First-principles data

a-SiO2 with a surface OH coverage of 4.1 per nm², MoO2Cl2 adsorbed on a full inhibitor layer of 2,2,6,6-tetramethyl-3,5-heptanedione (enol) (bound by Hthd + OH* → C11H19O2* + H2O; 1.4 per nm²), less one molecule per cell,, 1.45 nm² supercell, gas pressure 10 Pa | transition-state theory on r2SCAN+rVV10 (remark: not checked against measurements; one patch of a glass that a learned potential made; the slab has a lower form; with estimated vibrations) | log10 of the equilibrium fractional coverage by the intact molecule at 400 °C, ignoring reactions -6.5